Computed values

Within transition-state theory on rev-vdW-DF2//r2SCAN+rVV10, the reaction Ru(EtCp)2 → C14H17Ru* + H* (by C-H scission, on the surface's metal atoms; Ru(EtCp)2 = bis(ethylcyclopentadienyl)ruthenium) on Ru(0001), with a quarter layer of O in hcp hollows (2×2) (1.01 nm² cell, gas at 10 Pa) (remark: this method missed its lab check on sticking probabilities) is found to have a log10 of the backward rate constant (s⁻¹) at 250 °C of 10.9 and a log10 of the reactive sticking coefficient at 250 °C of 0.0. Within transition-state theory on r2SCAN+rVV10, the reaction H2 → H* + H* on bare (110) face of tungsten (surface cell area 1.13 nm², p = 10 Pa) (remark: this method missed its lab check on barriers) is found to have a log10 of the backward rate constant (s⁻¹) at 250 °C of 2.4 and a log10 of the reactive sticking coefficient at 250 °C of 0.0.